Formula & Symmetry & Case & Theory & Remark & Result \\
\hline
CrAu2 & I4/mmm, #139 & -1.2% [001] uniaxial strain & PBEsol+DMFT & - & calculated band gap 0.0 eV \\
ZrSiSe4 & I41/amd & - & DFT-r2SCAN & - & mean electron effective mass 0.27 electron masses \\
Al2B5N4As3 & R3m, #160 & - & r²SCAN+rVV10 & - & calculated band gap 0.0 eV \\
LaCu & P63/mmc & - & DFT-PBEsol & - & bulk modulus 28 GPa \\
BaMg2Cd3 & P4/mmm & - & PET-OMat-S (machine-learned potential) & - & volume 27 Å³ per atom \\
CaLaAuSSe2 & Cmcm, #63 & - & WC & - & calculated band gap 1.1 eV \\
Nb2FeIr3 & Cmmm, #65 & - & DFT-r2SCAN & - & formation energy -0.5 eV per atom \\
Ni6CuAgAl4 & I4/mmm, #139 & - & vdW-DF2 & - & volume 13 Å³ per atom \\
WIr4 & I4/m & - & SevenNet-l3i5 (machine-learned potential) & - & volume 15 Å³ per atom \\
MgMnIrPt & F-43m, #216 & - & DFT-r2SCAN & not the ground state & formation energy -0.6 eV per atom \\
Co4AgIr & P4/mmm, #123 & - & DFT-PBEsol & - & formation energy 0.2 eV per atom \\
BaNiBi2 & Cmcm, #63 & - & DFT-PBEsol & - & formation energy -0.5 eV per atom \\